DFT results

an As dangling bond (backed by three Ga) near the interface of HfO2 on GaAs(110), 1.2 Å into the GaAs from interface 2, the lower (110) face of GaAs against HfO2, total charge 0, reaction: among the atoms of As• + HCl, a step that breaks As-H, Hf-Cl and Hf-Cl and forms As-Cl, Hf-H and Hf-H by RPBE (remark: one path at one site in one model; a more direct path may be much lower; not checked against measurements) -> TS energy referenced to the separated reactants, neutral dangling bond and gas-phase HCl 2.53 eV